formula; space group; case; method; remark; result
Cs2TeI6; Fm-3m; -; PBE; -; V/N 49.5 A^3/atom
RhPt; P4/mmm; (110) surface, 7.7 Å film; PET-OMAD-S (machine-learned potential); -; surface energy σ 2.39 J m⁻²
CoCuAl(11-20); No. 156; 6.7 Å film; EAM (force field); -; surface energy σ 1.61 J m⁻²
ZrAsBr; -; O_Br center in a sheet, 1 in 12; SevenNet-l3i5+D3(BJ) (machine-learned potential); -; substitutional energy -1.42 eV
CaFCl; No. 194; H_i[0] center, 24-atom cell, from the pure elements; PBE; -; formation enthalpy 2.59 eV
GeBiSb3Te7; No. 156; Sb_i[0] center, 36-atom cell; rev-vdW-DF2; -; maximum change in position of a host atom 0.447 angstrom
Mg2SnSiN4(100); No. 82; 11.8 Å film; r2SCAN+D3(BJ); -; VBM depth below vacuum 5.37 eV
scandium aluminate (ScAlO3); No. 12; (001) surface plane, 12.8 Å film; PBE; -; VBM depth below vacuum 6.06 eV
RuNiGe2; No. 31; -; PBE; doubtful; "polycrystalline shear modulus in the Voigt-Reuss-Hill approximation 82.72 GPa; Hill-averaged Young's modulus 212.1 GPa; Poisson's ratio (Voigt–Reuss–Hill average) 0.282; longitudinal acoustic velocity (polycrystalline average) 5.573 km s⁻¹; polycrystalline shear wave velocity 3.072 km s⁻¹; ΘD (elastic) 418.5 K"
zinc metasilicate (ZnSiO3); No. 12; (100) surface plane, 10.0 Å film; PBE; -; VBM depth below vacuum 6.48 eV
In2Ga2AlAs5; No. 8; -; PBEsol; -; "lattice parameter along the a axis 21.49 angstrom; b lattice parameter 4.128 angstrom; cell parameter along the c axis 5.830 angstrom; ρ 5.139 g/cm^3; avg. NN distance rNN 2.490 angstrom; angle β between the conventional lattice vectors a and c 105.7 deg"
ordered CoGe0.5Si0.5(100); No. 4; 18.1 Å film; SCAN; doubtful: it includes the strain energy of another functional's geometry; surface energy σ 1.75 J m⁻²